crystal, symmetry, case, theory, remark, result
CHg2Na2Se, No. 187, -, LDA (VWN), -, density of states within about 0.2 eV of the Fermi level 0.274 states/eV per atom
CoFe4, No. 166, "(0001) plane strained biaxially by -3.6%, remaining dimensions unchanged", DFT-LDA, doubtful, density of states within about 0.2 eV of the Fermi level 1.451 states/eV per atom
FHg2ScSe3, No. 187, -, DFT (PBE), -, density of states within about 0.2 eV of the Fermi level 0.107 states/eV per atom
Zn2Si2Se3Te3, Cm, -, RPBE+D3, -, density of states within about 0.2 eV of the Fermi level 0.289 states/eV per atom
BeHg2, Amm2, -, DFT (PBE), -, density of states within about 0.2 eV of the Fermi level 0.291 states/eV per atom
NiAs-type BiPt, No. 194, -, DFT (PBE), -, density of states within about 0.2 eV of the Fermi level 0.480 states/eV per atom; mean Fermi velocity 8.727 10⁵ m/s
B2Re, No. 59, -, DFT (PBE), -, density of states within about 0.2 eV of the Fermi level 0.287 states/eV per atom
CuGaSi, No. 129, under biaxial strain of -1.5% in the (001) plane, r2SCAN meta-GGA, -, density of states within about 0.2 eV of the Fermi level 0.238 states/eV per atom
BeCdFN, No. 156, P = 5 GPa, DFT-LDA, -, density of states within about 0.2 eV of the Fermi level 0.209 states/eV per atom; mean Fermi velocity 1.879 10⁵ m/s
B2 CoHf, -, -, DFT-LDA, doubtful, density of states within about 0.2 eV of the Fermi level 1.046 states/eV per atom; mean Fermi velocity 4.166 10⁵ m/s
Mo2NbW, No. 6, -, DFT (PBE), -, density of states within about 0.2 eV of the Fermi level 0.443 states/eV per atom
ordered NaReAs0.5P0.5, No. 99, under biaxial strain of +1.5% in the (001) plane, r2SCAN meta-GGA, -, density of states within about 0.2 eV of the Fermi level 0.481 states/eV per atom
AsPd2SbSr, No. 107, -, DFT (PBEsol), -, density of states within about 0.2 eV of the Fermi level 0.384 states/eV per atom
TaNb2B2, P4/mbm, "+4.5% biaxial strain in the (001) plane, other dimensions held", vdW-DF-C09, -, density of states within about 0.2 eV of the Fermi level 0.336 states/eV per atom
ordered PtGe0.5Si0.5, No. 31, under biaxial strain of -0.75% in the (010) plane, DFT (PBE), "doubtful: the k-mesh, or the interpolation on it, may be too coarse", density of states within about 0.2 eV of the Fermi level 0.247 states/eV per atom
PbHgTe2, P4/mmm, -, r2SCAN+rVV10, doubtful, density of states within about 0.2 eV of the Fermi level 0.452 states/eV per atom; mean Fermi velocity 4.994 10⁵ m/s